amorphous SiBCN with 8 at.% H (Si28B24N54C8H10 model), one NH3 molecule, at one cell's bottleneck, in a ring of 6 Si, 3 B, 2 C and 7 N atoms, centred 1.44 Å from the nearest atom of the undisturbed glass, closest contact N to H 1.99 Å | r²SCAN on r²SCAN+rVV10 geometries (remark: not checked against measurements; the glass is a bond-switching model; for the intact gas, which may also react with the glass; counted from a lower form of the glass) | barrier to diffusion (highest point of the easiest path through the glass, relative to the lowest site) 3.12 eV
amorphous Si46N32C26H28 (SiCN:H, [H] = 21 at.%), one CO molecule, bottleneck in one cell, ring of 11 Si + 7 C + 4 N, center 1.87 Å from the closest atom of the pristine glass, closest contact d(O–H) = 2.07 Å | PBE0-D3(BJ) on r²SCAN+rVV10 geometries (remark: not checked against measurements; the glass is a bond-switching model; for the intact gas, which may also react with the glass; counted from a lower form of the glass) | barrier to diffusion (highest point of the easiest path through the glass, relative to the lowest site) 0.83 eV
Al2SiO5 glass, one H2 molecule, at the bottleneck of one simulation cell, within a ring of 5 Al, 1 Si and 6 O, centered 1.75 Å from the nearest atom of the unperturbed glass, shortest contact H···O 1.90 Å | rev-vdW-DF2 on r²SCAN+rVV10 geometries (remark: not checked against measurements; a learned potential made the glass; counted from a lower form of the glass) | barrier to diffusion (highest point of the easiest path through the glass, relative to the lowest site) 1.21 eV
sp²-bonded amorphous phase of BN, one Ar atom, closest guest–host pair Ar···N at 2.53 Å, in one cell's bottleneck, bounded by a ring of 9 B plus 9 N and centred 2.13 Å from the nearest atom of the glass without the guest | r²SCAN on r²SCAN+rVV10 geometries (remark: not checked against measurements; the glass is a bond-switching model; bonds of the glass change; counted from a lower form of the glass) | barrier to diffusion (highest point of the easiest path through the glass, relative to the lowest site) 1.76 eV
silicon (amorphous, hydrogenated, 10 at.% H, cell formula H12Si108), one NH3 molecule | r²SCAN+rVV10 (remark: not checked against measurements; a learned potential made the glass; for the intact gas, which may also react with the glass; in some cells the gas only turns or shifts at the saddle, or the barrier is only a lower bound for its path, or a lower path may be missing, or the top is approximate, as no saddle converged, or what the saddle joins is unconfirmed, or another electronic state may be lower, or counted from a lower form of the glass) | barrier to diffusion (highest point of the easiest path through the glass, relative to the lowest site, median over 5 cells) 3.86 eV | barrier to diffusion with zero-point energy (highest point of the easiest path through the glass, relative to the lowest site, median over 5 cells) 3.83 eV